{"compound": "In2GaBSb4", "space_group": "Pmm2", "method": "DFT (LDA)", "density of states within about 0.4 eV of the Fermi level [states/eV per atom]": 0.091}
{"compound": "Pb3SnTe4", "space_group": "Cmmm", "method": "DFT-r2SCAN", "lattice constant a [Å]": 9.191, "lattice constant b [Å]": 12.99, "lattice constant c [Å]": 4.590}
{"compound": "NbSe4", "space_group": "P4/mcc", "system": "(100) surface, 11.8 Å thick film", "method": "DFT-r2SCAN", "work function [eV]": 5.42}
{"compound": "CdHg2Te3", "space_group": "Cc", "system": "(010) surface, 6.9 Å thick film", "method": "PBEsol+D3", "calculated smallest direct gap [eV]": 1.190}
{"compound": "LiH2N", "space_group": "C2/c", "system": "sheet, 3 layers", "method": "PET-OMAD-S+D3(BJ) (machine-learned potential)", "cleavage energy [J/m2]": 0.38}
{"compound": "RbCrSe2", "space_group": "R-3m", "system": "(11-20) surface, 5.7 Å thick film", "method": "r2SCAN+rVV10", "net moment [μB/atom]": 0.75}
{"compound": "SrCaH2B5O10Cl", "space_group": "P1", "system": "Si substituting for B (site 5 of 5), 1 in 10", "method": "DFT-HSE06", "remark": "doubtful: a hybrid seldom loses a moment, so this one has probably kept a false state from its start", "calculated widest gap near the Fermi level [eV]": 4.891, "calculated gap between filled and empty levels [eV]": 0.000, "net spin moment of the cell [μB]": 0.000, "largest spin moment on one atom [μB]": 0.000}
{"compound": "YNi3AuB", "space_group": "P-31m", "method": "r2SCAN+rVV10", "density of states within about 0.4 eV of the Fermi level [states/eV per atom]": 0.432}
{"compound": "Fe3Al2Ge", "space_group": "P6_3/mmc", "system": "copper-for-iron substitution, substitution level 1/18", "method": "DFT-PBEsol", "density of states within about 0.4 eV of the Fermi level [states/eV per atom]": 0.592, "spin polarisation near the Fermi level [%]": -40.14, "net spin moment of the cell [μB]": 23.74, "largest spin moment on one atom [μB]": 1.605}
{"compound": "Ca3MgIn4", "space_group": "P4/mmm", "system": "(110) surface, 13.1 Å thick film", "method": "r2SCAN+D3(BJ)", "remark": "doubtful: the cell's symmetry or starting geometry may have kept it from a lower structure", "surface energy [J/m2]": 0.76}
{"compound": "Cd2HgSSe2", "space_group": "I-4m2", "system": "(100) surface, 4.3 Å film", "method": "DFT-r2SCAN", "ionization energy [eV]": 5.73}
{"compound": "In4Ga2AlAs7", "space_group": "R3m", "method": "r2SCAN-L", "calculated gap between filled and empty levels [eV]": 0.043}